Simulation summary

When Rh_i in amorphous AlN (q = +2, average of the lowest-energy sites of the cells) is calculated with r²SCAN (remark: this method missed its lab check; a learned potential made the glass; charge or spin leaves the guest in some cells), the separation of the rhodium atom from its closest neighbor is 2.05 angstrom.